Simulation summary

Crystal	Space group	System	Method	Calculated band gap [eV]	measured
ZnTe (zinc telluride)	P6₄22, No. 181	+1.2% (11-20) biaxial strain	HSE	1.3	unstrained ZnTe (cubic, F-43m): band gap 2.28 eV (300 K, direct)
TiNb2Ta2N5	P3m1	on the lattice of TiNb2Mo2N5	GGA-PBEsol	0.0	-